Computed values

With DFT (r2SCAN), we obtain for HfO2 covered by crystalline Nb3TiN4, with 4.5 interfacial O atoms per nm² (remark: a learned potential made the glass; this method failed its lab check) an effective work function of 4.875 eV. Calculations on Al2O3 covered by Cd3Al with DFT (r2SCAN) (remark: a learned potential made the glass; this method failed a lab check: effective work function on HfO₂) yield an effective work function of 3.748 eV.